Calculated properties

At the r2SCAN level, MnPd6As [P4/mmm] (remark: metallic, and in good metals electrons carry most of the heat) shows a B/G of 3.80, a longitudinal sound velocity of 4.60 km/s, a transverse sound velocity of 2.03 km/s, an average sound velocity of 2.29 km/s, a T$_{D}$ of 277 K and a theoretical minimum κ$_{L}$ of 0.79 W m-1 K-1.
At the r2SCAN level, Ti2V3B6 [Cmmm] shows an interband part of Im ε(ω) at a photon energy of 3 eV of 17 and an interband part of Im ε(ω) at a photon energy of 5 eV of 11.
At the r2SCAN+rVV10 level, La$_{3}$SbP$_{2}$ [Immm] shows a colour parameter L* of 64, an a* of 2, a colour coordinate b* of -1 and a C* value in CIELAB color space of 3.
According to r2SCAN, Sc$_{3}$SnB [Pm$\bar{3}$m] has a ΔH$_{f}$ of -0.69 eV/atom.
According to r2SCAN, CaCuO$_{2}$ [Cmmm] has a conduction-band effective mass along a of 0.56 m_0 and an electron effective mass along [010] of 40 m_0.
At the r2SCAN level, Tl2CaHgF6 [P-1] shows an E_above_hull of 43 meV atom⁻¹, a cohesive energy of 3.69 eV/atom, a D$_{calc}$ of 7.17 g/cm^3 and an E$_{form}$ (SOC) of -2.447 eV/atom.
At the r2SCAN+rVV10 level, Cs$_{3}$CuTeS$_{9}$ [Cmce] shows an E_above_hull of 0.0 meV atom⁻¹, a cohesive energy of 3.26 eV/atom, a D$_{calc}$ of 3.57 g/cm^3 and an E$_{form}$ (SOC) of -0.640 eV/atom.
At the r2SCAN+U level, Fe$_{3}$Ti(PO$_{4}$)$_{6}$ [R3] shows an average Bader charge of Fe of 2.09 e, an average Bader charge of Ti of 2.53 e, an average Bader charge of P of 3.91 e and an average Bader charge of O of -1.34 e.
At the r2SCAN level, iridium-193 Mössbauer spectra of TaNiIrGa [I$\bar{4}$m2] shows an Ir IS vs. Ir metal of 0.88 mm/s.
At the r2SCAN+rVV10 level, EuMg2Sb2 [P-3m1] shows a Sb 5p-band center vs. VBM (occupied states) of -2.85 eV.
At the r2SCAN level, Hf$_{3}$CTe [Cmcm] shows an interband part of Im ε(ω) at a photon energy of 0.5 eV of 53, an interband part of Im ε(ω) at a photon energy of 0.75 eV of 58, an interband part of Im ε(ω) at a photon energy of 1 eV of 40, an interband part of Im ε(ω) at a photon energy of 1.25 eV of 32, an interband part of Im ε(ω) at a photon energy of 1.5 eV of 24 and an interband part of Im ε(ω) at a photon energy of 2 eV of 17.
At the r2SCAN+rVV10 level, Tl2CeTmSe4 [P2/m] shows a ΔH$_{f}$ of -1.58 eV/atom.
According to r2SCAN, ZrSn(PO$_{4}$)$_{2}$ [C2/m] has a hole effective mass at 18 degrees from the crystallographic c direction of 0.95 m_0, a hole effective mass along the b axis of 2.5 m_0 and a valence-band hole effective mass at an angle of 18° to the reciprocal axis a* of 3.2 m_0.
According to r2SCAN+rVV10, C14H14O2S2 [P-1] has an E_above_hull of 174 meV atom⁻¹, a cohesive energy of 4.89 eV/atom and a D$_{calc}$ of 1.49 g/cm^3.
According to r2SCAN+rVV10, Sr$_{2}$RhPdBi$_{2}$ [Ibam] has a Rh 4d PDOS per atom integrated over occupied states of 8.6, a rhodium 4d band centre (filled states only, Fermi level at zero) of -2.13 eV, a Pd 4d PDOS per atom integrated over occupied states of 9.5, a palladium 4d band centre (filled states only, Fermi level at zero) of -2.81 eV, a Bi 6s PDOS per atom integrated over occupied states of 1.7 and a bismuth 6s band centre (filled states only, Fermi level at zero) of -11.23 eV.
According to r2SCAN, SrNiPdIn$_{5}$ [Imm2] (remark: metallic, and in good metals electrons carry most of the heat) has a B/G of 2.03, a longitudinal sound velocity of 3.80 km/s, a transverse sound velocity of 2.07 km/s, an average sound velocity of 2.31 km/s, a T$_{D}$ of 242 K and a theoretical minimum κ$_{L}$ of 0.55 W m-1 K-1.
At the r2SCAN+rVV10 level, rock-salt SrPo shows an electron effective mass of 0.35 m_0.
According to r2SCAN shifted to the HSE06 gap, Nd$_{2}$Ti$_{3}$O$_{8}$Cl$_{2}$ [Pbcn] (remark: 4f levels left out) has a photon energy hν at the 1 per micron onset of direct absorption of 4.69 eV, a calculated absorption threshold measured from the band-gap energy of 0.02 eV, a photon energy hν at the 10 per micron onset of direct absorption of 5.28 eV, an α$_{direct}$ at λ = 589 nm of 0.00 per μm and a theoretical maximum power conversion efficiency of a 0.5 μm thick solar cell from direct absorption of 0.0 %.
According to r2SCAN, Zr$_{2}$NiPdCu$_{2}$In$_{2}$ [P$\bar{4}$m2] has a shear elastic modulus of 51.0 GPa, a Young modulus of 137 GPa, a Poisson coefficient of 0.34, a D$_{calc}$ of 8.88 g/cm^3, an incompressibility K of 141 GPa and a universal anisotropy index A^U of 1.3.
At the r2SCAN+U level, FeWO3F2 [Cmcm] shows an average iron spin moment with its induced spin polarisation included of 4 μB.
According to r2SCAN+U, FeGa(BO$_{3}$)$_{2}$ [R$\bar{3}$] has an E_above_hull of 5 meV atom⁻¹ and a D$_{calc}$ of 4.59 g/cm^3.
According to r2SCAN, TaMn$_{3}$Rh$_{4}$ [P4/mmm] has a mean imaginary dielectric constant ε₂ due to interband transitions at wavelengths of 800 to 2500 nm of 36.
At the r2SCAN level, BaAl$_{2}$ [Imma] shows a Ba 5p PDOS per atom integrated over occupied states of 5.9, a barium 5p band centre (filled states only, Fermi level at zero) of -14.06 eV, an Al 3p PDOS per atom integrated over occupied states of 2.6 and an aluminum 3p band centre (filled states only, Fermi level at zero) of -2.37 eV.
According to r2SCAN, CaZrIr$_{2}$Al [I$\bar{4}$m2] has a calcium 3d density of states at the Fermi energy per eV per calcium atom of 0.23, a zirconium 4d density of states at the Fermi energy per eV per zirconium atom of 0.64, an iridium 5d density of states at the Fermi energy per eV per iridium atom of 0.31 and an aluminum 3p density of states at the Fermi energy per eV per aluminum atom of 0.27.
According to r2SCAN, Sr$_{3}$Ag$_{2}$Au$_{3}$ [Cmcm] has a distance between the nearest silver and gold atoms of 2.77 Å, a distance between the nearest strontium and silver atoms of 3.27 Å and a distance between the nearest strontium and gold atoms of 3.27 Å.
At the r2SCAN level, zeta-Cu$_{10}$Sn$_{3}$ [P6$_{3}$/m] shows a real relative permittivity (n² − k²) at 633 nm of -16 and an imaginary part of the dielectric function at 633 nm of 21.
At the r2SCAN level, ThZr$_{2}$Sn [Cmcm] shows a mean imaginary dielectric constant ε₂ due to interband transitions at wavelengths of 800 to 2500 nm of 34.
According to r2SCAN+rVV10, Ba$_{5}$Bi$_{2}$AsO [Cmc2$_{1}$] has a V$_{zz}$(As) of -2.42 ×10²¹ V/m², an asymmetry parameter of the electric field gradient at As of 0.75, an absolute value of eQV_zz/h at the arsenic nucleus of 18.2 MHz, a highest zero-field quadrupole resonance frequency of the As nuclei of 9.91 MHz, a V$_{zz}$(O) of -1.27 ×10²¹ V/m² and an asymmetry parameter of the electric field gradient at O of 0.14.
At the r2SCAN level, Tl$_{5}$NpO$_{6}$ [C2/m] shows an average Bader charge of Tl of 0.72 e, an average Bader charge of Np of 2.85 e and an average Bader charge of O of -1.07 e.
According to r2SCAN, ordered Hf$_{0.75}$Zr$_{0.25}$O$_{2}$ [P$\bar{1}$] has an energy spacing of the two uppermost valence bands of 0.14 eV.
According to r2SCAN, TbNi2B2 [C2/c] has a DOS at the Fermi level of 0.44 per eV per atom.
At the r2SCAN+rVV10 level, Tl$_{2}$CaMgCl$_{6}$ [C2/m] shows an E_above_hull of 14 meV atom⁻¹, a cohesive energy of 3.67 eV/atom, a D$_{calc}$ of 4.32 g/cm^3 and an E$_{form}$ (SOC) of -1.969 eV/atom.